Simulation summary

tetragonal rutile tin(IV) oxide, cobalt at the tin position (Co_Sn), charge 0, spin 1/2, about D2h symmetry by r²SCAN on HSE06 geometries -> N↑ − N↓ summed over all Co atoms 0.90 electrons, N↑ − N↓ summed over all O atoms 0.10 electrons, N↑ − N↓ summed over all Sn atoms 0.00 electrons